{"compound": "tetragonal AlCaGePt2", "space_group": "No. 129", "system": "(100) surface, 4.1 Å film", "method": "r²SCAN", "workfunction [eV]": 3.60}
{"compound": "MoSe4Sn", "system": "Br substituting for Se (next to 2 Mo and 1 Sn) in a sheet, 1 in 24", "method": "HSE", "remark": "doubtful", "workfunction [eV]": 5.69}
{"compound": "trigonal Hf2N4Zr3", "space_group": "No. 164", "system": "(10-10) surface, 8.3 Å film", "method": "HSE", "workfunction [eV]": 3.50}
{"compound": "trigonal NTaW", "space_group": "No. 156", "system": "(11-20) surface, 7.6 Å film", "method": "vdW-DF", "workfunction [eV]": 3.64}
{"compound": "tetragonal AlRh4", "space_group": "No. 87", "system": "(110) surface, 12.6 Å film", "method": "EV93", "workfunction [eV]": 4.11}
{"compound": "orthorhombic CoRu5Sc6", "space_group": "No. 71", "system": "(001) surface, 13.4 Å film", "method": "vdW-DF-cx", "workfunction [eV]": 3.85}
{"compound": "tetragonal Ni2RhSc3", "space_group": "No. 123", "system": "(110) surface, 4.4 Å film", "method": "DFT-LDA", "workfunction [eV]": 3.13}
{"compound": "cubic AgAlLaY", "space_group": "No. 216", "system": "(110) surface, 10.4 Å film", "method": "r²SCAN", "workfunction [eV]": 3.19}
{"compound": "WPd4", "space_group": "R-3m", "system": "(10-11) surface, 7.1 Å film", "method": "HSE12s", "workfunction [eV]": 4.83}
{"compound": "ZrIn2Al", "space_group": "I4/mmm", "system": "(100) surface, 6.2 Å film", "method": "HISS", "workfunction [eV]": 4.27}
{"compound": "trigonal AlAs3In2", "space_group": "No. 164", "system": "(10-10) surface, 16.9 Å film", "method": "r²SCAN", "workfunction [eV]": 4.56}
{"compound": "AgPt2", "system": "(11-20) film, about 12 Å thick ({110} on the underlying cubic axes)", "method": "rev-vdW-DF2", "workfunction [eV]": 5.18}
{"compound": "NiAuIn2", "system": "(11-20) film, about 8 Å thick", "method": "r²SCAN", "workfunction [eV]": 4.30}
{"compound": "rhombohedral ScSe2Y", "space_group": "No. 160", "system": "(11-20) surface, 7.6 Å film", "method": "DFT-LDA", "workfunction [eV]": 3.49}
{"compound": "cubic In2NY6", "space_group": "No. 225", "system": "(111) surface, 22.1 Å film", "method": "GGA-PBEsol", "workfunction [eV]": 3.60}
{"compound": "monoclinic C4HfMoTi2", "space_group": "No. 12", "system": "(010) surface, 7.7 Å film", "method": "GGA-PBEsol", "workfunction [eV]": 3.85}
{"compound": "BiSbSnTe4", "system": "neutral Sn-site vacancy (site 2 of 2) in a sheet, 28-atom cell", "method": "r²SCAN", "workfunction [eV]": 5.19}
{"compound": "orthorhombic Au3La3Pd2", "space_group": "No. 63", "system": "(110) surface, 7.7 Å film", "method": "r²SCAN", "workfunction [eV]": 3.08}
{"compound": "Sc3NiC4", "space_group": "Immm", "system": "(100) surface, 5.1 Å film", "method": "r²SCAN+rVV10", "workfunction [eV]": 3.91}
{"compound": "tetragonal Ni4P2Yb", "space_group": "No. 136", "system": "(001) surface, 7.1 Å film", "method": "GGA-PBEsol", "workfunction [eV]": 4.28}
{"compound": "Pb2RuBiO6", "space_group": "P21/c", "system": "(001) surface, 4.2 Å film", "method": "DFT-LDA", "remark": "not the ground state; doubtful", "workfunction [eV]": 4.26}
{"compound": "TiPd2In", "space_group": "Fm-3m", "system": "(110) surface, 4.5 Å film", "method": "optB88-vdW", "workfunction [eV]": 4.49}
{"compound": "CoIr2Zn", "system": "(100) film, about 9 Å thick, with Ni for the outermost Co", "method": "r²SCAN", "remark": "doubtful", "workfunction [eV]": 5.07}
{"compound": "Ti2TaNbC4", "space_group": "P4mm", "system": "(110) surface, 8.8 Å film", "method": "GAM", "workfunction [eV]": 3.72}